Calculated properties

Q: What does r2SCAN give for PdAuCuSn4 (#10)?
A: The crystal density is 9.182 g/cm3, the mean nearest-neighbour distance is 2.676 Å, the lattice constant c is 9.471 Å, the lattice angle β of the conventional cell is 104.9 deg, the mean Pd–neighbor distance (8 nearest neighbors) is 2.770 Å and the mean Au–neighbor distance (8 nearest neighbors) is 2.834 Å.

Task: estimate the LDA result for Ta2WMn(1 1 0) (#225) (film thickness 6.6 Å) (remark: doubtful).
Answer: magnetization M 0.27 Bohr magnetons per atom